Simulation summary

| Compound | Space group | Case | Method | Remark | Result | measured |
|---|---|---|---|---|---|---|
| IrF3 | R-3c | (0001) surface, ending in half a plane of Ir over 3 F, from the bulk band edges | hybrid DFT (HSE06) | - | conduction band minimum below the vacuum level 4.76 eV | - |
| ZnGeAsP | I2_12_12_1 | - | DFT (r2SCAN) | - | shortest Ge–P bond length 2.35 Å; shortest Zn–P bond length 2.37 Å; shortest Ge–As bond length 2.42 Å | - |
| stannite Cu2CdGeSe4 | I-42m | N on Se's site, in the growth that favours it most | r2SCAN with HSE06 band edges | - | E_f(q = 0, EF = E_VBM) 3.14 eV; E_f(q = -1, EF = E_VBM) 3.19 eV | - |
| bixbyite In2O3 | - | nearest-neighbor H_i–C_O pair | hybrid DFT (HSE06) | shallow levels aren't counted | lowest stable charge state q_min -1 e | - |
| ZnO | F-43m | - | DFT (r2SCAN) | - | convex hull distance ΔE_hull 9 meV/atom; atomization energy per atom 3.78 eV/atom; density 5.73 g cm⁻³ | ZnO (P63mc): density 5.61 g/cm³ (theoretical density); ZnO (wurtzite, P63mc): cohesive energy 3.76 eV per atom |
| La4SnBi2 | I-42d | (001) surface plane, outermost layer half a layer of Bi, subsurface 2 La | r2SCAN+rVV10 | - | E_surf 1.00 J m-2 | - |
| Cu2NiO3 | Pmmn | - | r2SCAN+U | - | shortest Cu–O bond length 1.91 Å; shortest Ni–O bond length 2.02 Å | - |
| wurtzite BeO | P6_3mc | nearest-neighbor H_i–B_Be pair | DFT (r2SCAN) | - | E_bind (positive if bound) for (B_Be-H_i)²⁺ formed from B_Be¹⁺ + H_i¹⁺ -0.68 eV; E_bind (positive if bound) for (B_Be-H_i)⁰ formed from B_Be¹⁺ + H_i¹⁻ 1.34 eV; E_bind (positive if bound) for (B_Be-H_i)²⁻ formed from B_Be¹⁻ + H_i¹⁻ 0.97 eV | - |
| Ga2SnSe4 | Cccm | point defect V_Se, Wyckoff 8l, x/a = 0.23, y/b = 0.92, z/c = 0 | DD-RSH-CAM | further charges may be stable; The perfect crystal gains by a distortion that a defect or a carrier set off in another calculation, so it is probably unstable at 0 K, and these numbers are for the undistorted form | ε(2+/0) − Ev 1.05 eV; Ec − ε(2+/0) 1.06 eV | - |
| Fe7Co | Immm | (013) surface plane, outermost layer half a layer of Fe, subsurface Fe, Fe, Fe and Co | DFT (r2SCAN) | - | E_surf 2.57 J m-2 | - |
| TiFeRhAl | F-43m | (111) surface plane, outermost layer Ti, subsurface Rh and, on the other side, outermost layer Fe, subsurface Al | DFT (r2SCAN) | - | averaged surface energy E_surf 3.18 J m-2; mean direction-averaged surface stress (tensile positive) 0.4 N/m | - |
| Al2Si2O7 | C2/c | point defect Al_Si, under the most favorable growth conditions for the defect | r2SCAN with HSE06 band edges | - | formation energy for EF in the middle of the band gap 0.28 eV | - |
| Mn3Sb4(N2H4)2(OH)2S8 | P-1 | (001) surface plane, outermost layer Sb, subsurface S, S, Sb and S, from the bulk band edges | hybrid DFT (HSE06) | - | E_vac − E_VBM 6.08 eV | - |
| Sr3GeO5 | P4/ncc | point defect V_O, 4c site (0.25, 0.25, 0.21) | r2SCAN with HSE06 band edges | further charges may be stable | ε(2+/1+) − Ev 2.91 eV; Ec − ε(2+/1+) 1.72 eV; ε(1+/0) − Ev 4.09 eV; Ec − ε(1+/0) 0.54 eV | - |
| Mg2ZnS3 | Cc | point defect N_S, crystallographic site 4a located at 0.38, 0.24, 0.62 | r2SCAN with HSE06 band edges | further charges may be stable | emission FWHM at 300 K for electron capture in charge state 0 0.48 eV | - |
| Ba2RuO2Se2 | C2/m | (20-1) surface plane, outermost layer Ba, subsurface O | DFT (r2SCAN) | - | sphere-integrated magnetisation of the outermost ruthenium atoms 1.12 Bohr magnetons | - |
| zinc-blende AlAs | - | diffusion of interstitial Zr, +1 charge state, unpaired electrons: 3 | RPA+ on r2SCAN's orbitals | If the spin changes on the way, to 1 unpaired electrons, the barrier in r2SCAN could be as low as 1.82 eV | activation energy for 3D migration 2.41 eV | - |
| orthorhombic SiS2 | - | - | r2SCAN+rVV10 | - | E_form -0.75 eV/atom | formation enthalpy -250.6 kJ/mol (298 K) |
| rhombohedral SbI3 | - | point defect O_I, host decomposition products as atomic reservoirs | r2SCAN+rVV10 with HSE06 band edges | further charges may be stable | formation energy for EF in the middle of the band gap 0.64 eV | - |
| BaS6 | Pbca | - | r2SCAN+rVV10 | - | shortest S–S distance 2.04 Å; shortest Ba–S bond length 3.18 Å | - |
| TeSe2 | R-3m | (10-17) surface, ending in Se over Te | r2SCAN+rVV10 | - | E_surf 0.33 J m-2 | - |
| NaBH4 | P4_2/nmc | point defect Si_B | r2SCAN with HSE06 band edges | - | ε(1+/0) − Ev 5.14 eV; Ec − ε(1+/0) 2.47 eV; ε(0/1−) − Ev 5.15 eV; Ec − ε(0/1−) 2.47 eV | - |
| monoclinic Ga2O3 | - | nearest-neighbor Li_Ga–Ca_Ga pair | DFT (r2SCAN) | the host may rearrange around Ca_Ga–Li_Ga(+1) | ε(1+/0) − Ev 0.11 eV | - |
| Ba5Au2In | I4/mcm | (001) surface, ending in In over 2 Ba | DFT (r2SCAN) | - | vacuum work function 3.48 eV | - |